DFT-r2SCAN predicts that Hf3ScTi4P4 [I4mm] has a density of states within about 0.4 eV of the Fermi level of 0.512 states/eV per atom.
DFT-r2SCAN predicts that Mg2Cd3S5 [R-3m] ((10-10) plane strained biaxially by +1%) has a static dielectric constant of 24.3.
MACE-MPA-0 (machine-learned potential) predicts that CuPSe [Pmn21] has a formation energy of 0.00 eV per atom.
OFR2 gives BaSc2As2 [I4/mmm] a density of states within about 0.2 eV of the Fermi level of 0.977 states/eV per atom.
DFT-HSE06 predicts that Sc2InN3 [Immm] (P = 10 GPa) has a computed smallest direct gap of 2.907 eV.
DFT-r2SCAN gives Si7C [I-42m] (P = 10 GPa) (remark: without LO-TO splitting) a highest zone-center phonon of 768 cm⁻¹.
r2SCAN+D3(BJ) gives PSF3 [Pmn21] (P = 1 GPa) a lowest optical phonon at the zone centre (negative if imaginary) of 56.63 cm⁻¹.
DFT (LDA) gives Co2PbGe2 [P-3m1] (remark: without LO-TO splitting) a highest zone-center phonon of 323 cm⁻¹.
DFT (LDA) gives ZrHf2S2Se4 [C2] (remark: doubtful) an electron effective mass of 0.50 electron masses.
DFT-PBEsol predicts that Cs2RbK3At6 [Cm] has a formation energy of -1.46 eV per atom.
MACE-MPA-0 (machine-learned potential) gives Ba4AsCl5 [Immm] a volume of 37.3 Å³ per atom.
N12 predicts that Hf2Si2SeS [P4mm] (in the Hf2Ge2SeS lattice) (remark: without LO-TO splitting) has a highest zone-center phonon of 331 cm⁻¹.
DFT-PBEsol predicts that Zr4N3 [R-3m] has a density of states within about 0.2 eV of the Fermi level of 0.582 states/eV per atom.
DFT-PBEsol gives Mg3Cu2Zn [Cmmm] (remark: without LO-TO splitting) a highest zone-center phonon of 287 cm⁻¹.
DFT-r2SCAN predicts that Cu2HgSiSe2Te2 [C2] (remark: doubtful: the gap is so narrow that the bands may be inverted) has a hole mass (harmonic mean over directions) of 0.111 m_e.
r2SCAN50 predicts that RbKSeS [P3m1] has a computed band gap of 4.57 eV.
DFT (LDA) gives YAlIn2F8 [P-1] a formation energy of -3.27 eV per atom.
DFT-r2SCAN predicts that Sr2CuS3 [Immm] has a density of 3.923 g/cm³, a mean distance to the nearest neighbour of 2.535 Å, a lattice constant a of 4.066 Å, a lattice constant b of 4.664 Å, a lattice constant c of 14.95 Å and a mean distance from the Sr site to its 7 nearest neighbours of 3.048 Å.
DFT-PBEsol predicts that Cd2Br5Cl [C2] has a mean electronic relative permittivity of 3.621 and a long-wavelength refractive index (mean over directions) of 1.903.
HSE12+SOC gives Ti3WN2 [Imma] a volume of 12.0 Å³ per atom.
DFT-r2SCAN gives MgSrRh4 [F-43m] a density of states within about 0.2 eV of the Fermi level of 1.026 states/eV per atom, a Drude plasma energy (mean over directions) of 4.829 eV and a resistivity times mean free path, ρλ (mean over directions) of 9.011 10⁻¹⁶ Ω m².
DFT-HSE06 predicts that Fr4ClBr3 [Pm-3m] has a lowest optical phonon at the zone centre (negative if imaginary) of 20.96 cm⁻¹.
HSE06+BSE gives MgZrO3 [R-3] a binding energy of the lowest direct exciton of 0.943 eV, an energy of the lowest bright exciton of 5.353 eV and a refractive index at 589 nm with excitons of 2.079.
PBEsol+SOC gives LuZrPd2Sb2 [P-3m1] a density of states within about 0.2 eV of the Fermi level of 0.555 states/eV per atom.
DFT-r2SCAN predicts that CuPt3Cd8 [Pm-3m] has a volume of 21.3 Å³ per atom.
DFT-PBEsol gives InBiO3 [R-3] (P = 2 GPa) (remark: without LO-TO splitting) a highest zone-center phonon of 541 cm⁻¹.
AM05 gives PbCd5Te6 [R3] a volume of 36.5 Å³ per atom.
DFT (LDA) predicts that HfRuBr6 [P-31m] has an electron effective mass of 1.20 electron masses.
DFT-PBEsol gives TaPt2 [Cmcm] (under +1.5% shear between [001] and [100]) a lowest optical phonon at the zone centre (negative if imaginary) of 60.93 cm⁻¹.
TASK predicts that Ag2GaBO4 [I-4] (remark: doubtful) has a hole mass (harmonic mean over directions) of 3.116 m_e.
AM05 gives LuRh2PtB [P4/mmm] a density of states within about 0.2 eV of the Fermi level of 0.058 states/eV per atom.
DFT-PBEsol gives Li6AsBi [P-6m2] (remark: doubtful: the gap is so narrow that the bands may be inverted) an electron effective mass of 0.27 electron masses.